LAK on r2SCAN geometries gives an In atom (bonded to 5 O; to 6 O without the defect; 3.20 Å from the defect) at an O vacancy holding two H (charge 0; as two H on metals; the missing O was bonded to 2 In and 1 Zn; nearest metals In at 2.1 Å, In at 2.5 Å, Zn at 2.5 Å, Zn at 2.6 Å and Zn at 3.7 Å) in low-density amorphous InGaZnO4 (4.75 g/cm³) (remark: such values missed their lab check, which had only other elements; a learned potential made the glass) a ¹¹⁵In NQCC (C_Q) of 107 MHz.